## monoclinic In2SeS (No. 8), under uniaxial strain of +2% in the [010] direction, other dimensions fixed
r2SCAN+D3(BJ) results
strain energy: 2.406 meV atom⁻¹
longitudinal stress in uniaxial tension (+) or compression (−): 1.550 GPa

## monoclinic barium metaniobate (No. 12), [001] axis strained uniaxially by -0.8%
SevenNet-l3i5 (machine-learned potential) results
strain energy: 0.387 meV atom⁻¹
longitudinal stress in uniaxial tension (+) or compression (−): -0.955 GPa

## InAl3P2Sb2 (Cm), +2% biaxial strain in the (001) plane, other dimensions held
LDA results
strain energy: 9.258 meV atom⁻¹
average in-plane stress (σxx + σyy)/2 (tensile > 0): 2.849 GPa

## Al4PAs2Sb (I-42m), +3% uniaxial strain along [100], other dimensions held
GFN1-xTB (tight binding) results
strain energy: 5.789 meV atom⁻¹
longitudinal stress in uniaxial tension (+) or compression (−): 2.721 GPa

## monoclinic YScAl2N4 (No. 12), under biaxial strain of +1.5% in the (001) plane
PET-OMat-S+D3(BJ) (machine-learned potential) results
strain energy: 4.374 meV atom⁻¹
average in-plane stress (σxx + σyy)/2 (tensile > 0): 4.441 GPa

## omega-phase titanium, under uniaxial strain of +2.4% in the [1-100] direction, other dimensions fixed
spline MEAM (force field) results
strain energy: 5.040 meV atom⁻¹
longitudinal stress in uniaxial tension (+) or compression (−): 3.745 GPa

## scheelite scandium vanadate, +1.5% equibiaxial strain in (001), other strain components zero
r²SCAN results
strain energy: 6.374 meV atom⁻¹
average in-plane stress (σxx + σyy)/2 (tensile > 0): 6.279 GPa

## Y2CS (R3m), -2.25% biaxial strain in the (11-20) plane
GGA-PBEsol results
strain energy: 14.75 meV atom⁻¹
average in-plane stress (σxx + σyy)/2 (tensile > 0): -5.580 GPa

## Cs2Bi2O5 (P1), -2.25% uniaxial strain along [100]
BEEF-vdW results
strain energy: 2.196 meV atom⁻¹
longitudinal stress in uniaxial tension (+) or compression (−): -1.269 GPa

## monoclinic KSbS2 (No. 15), under uniaxial strain of +1.5% in the [010] direction, other dimensions fixed
GGA-PBEsol results
strain energy: 0.358 meV atom⁻¹
longitudinal stress in uniaxial tension (+) or compression (−): 0.264 GPa

## AlPbO3 (P-31m), +1% uniaxial strain along [11-20]
r²SCAN results
strain energy: 0.801 meV atom⁻¹
longitudinal stress in uniaxial tension (+) or compression (−): 1.723 GPa

## tetragonal copper aluminum diselenide (No. 84), under biaxial strain of +1.5% in the (001) plane
r2SCAN+rVV10 results
strain energy: 1.291 meV atom⁻¹
average in-plane stress (σxx + σyy)/2 (tensile > 0): 0.521 GPa